First-principles data

* Au3Y2Zn2 (No. 63): r2SCAN Zn-site Vzz -4.25 ×10²¹ V/m², ηQ(Zn) 0.20, magnitude of the Zn quadrupole coupling constant 12.5 MHz, position of the highest-frequency peak in the zinc NQR spectrum 3.73 MHz
* Ba2SrAlGe2 (Ibam): r2SCAN resistivity × MFP, worst axis 183 ×10⁻¹⁶ Ω m², degree of spin polarization of the current 82 %
* NiO6PuSr (No. 15): HSE06 calculated Eg (direct) 2.41 eV
* Cs2F6MgMn (No. 160): r²SCAN+U energy offset ΔE to the next same-spin valence band 0.00 eV, ΔE to VB top of opposite spin 0.22 eV